[RPBE] Co diffusion along the Σ27 (115)[1-10] symmetric tilt grain boundary in fcc Cu (remark: the same calculation in r2SCAN missed its lab check): migration barrier of the pair of substitutional Co and a vacancy on Cu sites (along [1-10]) = 0.48 eV, migration barrier of the pair of substitutional Co and a vacancy on Cu sites (along [55-2]) = 0.66 eV, migration barrier of the Co interstitial or interstitialcy (along [1-10]) = 0.36 eV